DFT results

compound  space group  case  method  remark  result
Lu3Ni8Al  P63/mmc  r2SCAN-relaxed structure  LAK  -  product of bulk resistivity and electron mean free path for current along a, with constant mean free path 25.3 ×10⁻¹⁶ Ω m²; (ρ₀λ)_c, constant mean free path 12.5 ×10⁻¹⁶ Ω m²; constant-mean-free-path ρλ (harmonic mean over the three principal axes) 18.9 ×10⁻¹⁶ Ω m²
ZnInGaO4 (IGZO)  R3m  H_i center, ordered cell, defect charge +1, defect density 1e20 cm⁻³, relaxation time approximation at 300 K, scattering by free carriers not included  HSE06 (partly with r2SCAN force constants) + T-matrix and Boltzmann transport  the same calculation in r2SCAN missed its lab check on dopants that give free carriers; the defect's scattering is probably a little low; the real, disordered material conducts heat much less well; rough, as an atom is too loosely held to be harmonic  phonon frequency f_50 at 50% of the accumulated κph 1.4 THz; phonon mean free path (MFP) at which cumulative κ reaches 50% of the total 230 nm
a-HfO2 between tungsten (110) contacts  -  model's 48 W atoms bonded to 14 W in the electrode in a stack  PBEsol on r2SCAN geometries  atoms' shifts narrowly missed their lab check; one small model of the interface; the stack has a lower, rebuilt form  average initial-state W 4f core-electron binding energy shift (ΔCEBE) from the mean line in the electrode interior 0.00 eV; minimum W 4f initial-state CLS with respect to the average line position in the electrode interior -0.07 eV; maximum initial-state ΔEB(W 4f) relative to the mean EB inside the electrode 0.10 eV
α-cristobalite-type SiO2(101) with 4.9 CH3/nm² attached to surface silicon atoms  -  O atom (in O2; bonded to O, and to C of the surface) of reacted O2 (turned into CH3O2 (with CH3 from the slab, on Si)), θ = 0.61 nm⁻²  r2SCAN ΔSCF on r2SCAN+rVV10 geometries  not checked against measurements; other products may be lower  initial-state component of the O 1s binding energy shift with respect to O coordinated by 2 H atoms in gaseous H2O 1.71 eV
4H-carborundum  -  Ge_C center, 4H, hexagonal C site, charge state +1, 1 unpaired electron  DFT (r2SCAN)  rough, as its electronic state depends on the k-points  dNN(Ge–Si) 2.18 angstrom; bond-stretching force constant k between Ge and its nearest Si neighbor 15.4 eV/Å²; d(Ge–Si) for the 2nd closest Si atom 2.19 angstrom; Ge–Si stretching force constant for the 2nd nearest Si atom 16.7 eV/Å²; d(Ge–Si) for the 3rd nearest Si atom 2.19 angstrom; Ge–Si stretching force constant for the 3rd nearest Si atom 13.5 eV/Å²
elementary step CH3NC(CH3)NCH2* → CH3NC(CH3)NCH* + H* at the Co/Si-terminated (100) surface of CoSi  -  -  harmonic transition-state theory on rev-vdW-DF2  this method missed its lab check on barriers  log10 of the rate constant of the forward reaction in s⁻¹ at 200 °C 5.0; log10 of the rate constant of the forward reaction in s⁻¹ at 300 °C 6.4; log10 of the rate constant of the forward reaction in s⁻¹ at 400 °C 7.5; log10 of the backward rate constant in site⁻¹ s⁻¹ at 300 °C and unit coverages 9.5; log10 γ at 300 °C, γ = reaction probability per gas-surface collision 0.0
one Ga atom on freestanding graphene containing a 55-77 Stone-Wales defect  -  -  RPBE on r2SCAN+rVV10 geometries  not checked against measurements  penetration barrier through the sheet from the landing site 5.45 eV
a 3-layer stack of GaS in AbbA CaaC AccA stacking  -  sites lettered from the bottom, anions in capitals  rev-vdW-DF2  not checked against measurements  interlayer distance between the facing atomic planes of layers 1 and 2 from the bottom 3.122 angstrom; interlayer distance between the facing atomic planes of layers 2 and 3 from the bottom 3.152 angstrom
fluorinated wurtzite ZnO(10-10), with 11.9 F per nm²  -  ligand transfer F* + Zn(C2H5)2 → C2H5* + ZnF(C2H5), which hands C2H5 to a top Zn atom (originally bonded to 4 F and 1 O), 1.34 nm² cell  rev-vdW-DF2//r2SCAN+rVV10  r2SCAN+rVV10 missed its lab check on barriers; its electronic state is in doubt; other bonds change too; the saddle may be that of another motion; the surface is metastable, as it has a lower form  intrinsic activation energy (relative to the adsorbed reactant) 0.26 eV; overall energy barrier, desorption included (largest energy rise from any state to any later state) 0.73 eV
pristine Cu(111)  -  reaction [C2H5S]* + Hf(NMe2)4 → NMe2* + [C2H5S]Hf(NMe2)3 (Hf(NMe2)4 = tetrakis(dimethylamido)hafnium) at a full inhibitor layer of ethanethiol (bound by EtSH → C2H5S* + ½ H2; 6.1 per nm²), less one molecule per cell,, simulation cell cross-section 1.48 nm²  rev-vdW-DF2//r2SCAN+rVV10  not checked against measurements; from a constrained structure, not a true saddle  ETS relative to the separated reactants 1.52 eV; Ea from the adsorbed state 2.15 eV
the gas-phase dissociative ionization e⁻ + Ti(tBu)Cl3 → Ti(tBu)Cl2 + Cl⁺ + 2 e⁻  -  -  ωB97M-V//ωB97X-D3(BJ)  not checked against measurements  thermochemical reaction threshold ΔE(0 K) 17.13 eV
CaSi (calcium monosilicide)  Cmcm  migration of a lattice Si atom into a neighboring V_Si site, hop length 2.44 Å, hop vector (0, -0.14, -0.5) in units of the lattice vectors a, b, c  PBEsol + a wind-force scattering model  the same calculation in r2SCAN missed its lab check  electromigration wind-force coefficient K, Z*_wind × ρ, with j parallel to the jump vector (negative = force in the direction of electron flow) -368 micro-ohm cm